{"compound": "hexagonal LaRh3Ga2 intermetallic", "space_group": "P6/mmm", "system": "neutral C at an interstitial site, 36 atoms/cell", "method": "optB88-vdW", "DOS within ~0.4 eV of E_F [states/eV per atom]": 0.452}
{"compound": "orthorhombic Ba3Mg4Au4 intermetallic", "space_group": "Immm", "system": "neutral B at an interstitial site, 33 atoms/cell", "method": "r2SCAN+SOC", "DOS within ~0.4 eV of E_F [states/eV per atom]": 0.524}
{"compound": "Sn4HgSe5", "space_group": "C2/m", "method": "DFT (r2SCAN)", "DOS within ~0.4 eV of E_F [states/eV per atom]": 0.204}
{"compound": "tetragonal barium cobalt arsenide (BaCo6As4)", "space_group": "I4/mmm", "system": "substitutional Sb impurity at the As site (4-fold site), 1/16 substitution", "method": "optPBE-vdW", "DOS within ~0.4 eV of E_F [states/eV per atom]": 0.792}
{"compound": "L12 FePd3", "system": "substitutional Al impurity at the Fe site, 25% Al-doped", "method": "AM05", "DOS within ~0.4 eV of E_F [states/eV per atom]": 0.864, "spin polarization near the Fermi level [%]": -29.82, "net spin magnetisation per cell [μB]": 12.67, "largest on-site spin moment [μB]": 3.292}
{"compound": "cubic iron silicide (FeSi)", "space_group": "Pm-3m", "system": "substitutional Os impurity at the Fe site, 6.25% Os-doped", "method": "hybrid DFT (HSE06)", "DOS within ~0.4 eV of E_F [states/eV per atom]": 0.065}
{"compound": "tetragonal gold silver sulfide (AuAg2S2)", "space_group": "I4/mmm", "method": "r2SCAN+D3(BJ)", "DOS within ~0.4 eV of E_F [states/eV per atom]": 0.218}
{"compound": "Zr3Ti3GaSb2", "space_group": "P-62m", "system": "Hf substituting for Ti, 11.1% Hf", "method": "DFT (PBEsol)", "DOS within ~0.4 eV of E_F [states/eV per atom]": 0.583}